r2SCAN+U+rVV10 predicts that K₂CuBr₄ in P4/mmm, tetragonal has a formation energy of -1.31 eV per atom.